According to r2SCAN+U, monoclinic Zn7FeScO10 (Pm) has a V/N of 11.7 Å³/atom. According to r2SCAN+U, tetragonal Cs2KNiF6 (I4/mmm) has a calculated direct band gap of 1.25 eV. At the r2SCAN+U level, Mn2Ti3N5 (R-3m) shows a V/N of 10.1 Å³/atom. According to r2SCAN+rVV10, tetragonal Be4SnS4 (I4/m) has a largest site-resolved magnetic moment of 0.33 μB, a volume magnetization μ0M of 0.00 T, an unsigned degree of spin polarisation at EF of 0.00 % and an energy advantage of parallel spin alignment over the best alternative arrangement of -23 meV per magnetic atom. At the r2SCAN+rVV10 level, orthorhombic MnFeTe2 (Pmma) shows a volumetric mass density of 6.66 g cm⁻³, an energy above the lowest-energy combination of other phases of 114 meV per atom and an E_coh of 3.57 eV per atom. According to r2SCAN+U, triclinic Mn2GeWO6 (P-1) has a largest site-resolved magnetic moment of 4.18 μB, a volume magnetization μ0M of 0.00 T and an energy advantage of parallel spin alignment over the best alternative arrangement of -56 meV per magnetic atom. At the r2SCAN meta-GGA level, cubic Nb4Ga2C (Fd-3m) shows a calculated Eg of 0.00 eV. According to r2SCAN+rVV10, trigonal MgAlSb (P3m1) has a V/N of 24.6 Å³/atom. At the r2SCAN+rVV10 level, tetragonal LiAlO2 (lithium aluminium oxide) (I-42d) shows a volumetric mass density of 2.74 g cm⁻³, an energy above the lowest-energy combination of other phases of 48 meV per atom and an E_coh of 5.73 eV per atom. In experiments on LiAlO2 (γ, P41212), the density is 2.55 g/cm³. According to r2SCAN+U, monoclinic Cs3FeI3Br2F (Pc) has a volumetric mass density of 4.12 g cm⁻³ and an energy above the lowest-energy combination of other phases of 74 meV per atom. According to r2SCAN meta-GGA, the (312) face of tetragonal CsAgI2 (I4/mcm) has a surface energy of 0.11 J/m². At the r2SCAN+rVV10 level, monoclinic Ti5Ge2 (P21/m) (no spin) shows a volumetric mass density of 5.59 g cm⁻³, an E_coh of 5.24 eV per atom and an electronic density of states at the Fermi level N(EF) of 0.613 per eV per atom.